formula  space group  system  method  result
SnNiCuAg  -  slab model of the (110) surface, about 9 Å thick, with Au for the outermost Sn  PBE  mean nearest-neighbor separation 2.600 angstrom; thickness between the outermost atoms 7.377 angstrom; nearest-neighbour separation between a substitutional atom and the host film 2.558 angstrom
zircon-type YAsO4  I41/amd  (110) surface, 10.0 Å film  r2SCAN  mean nearest-neighbor separation 1.794 angstrom; geometric slab thickness excluding atomic radii 9.437 angstrom; shortest interatomic distance d_min 1.690 angstrom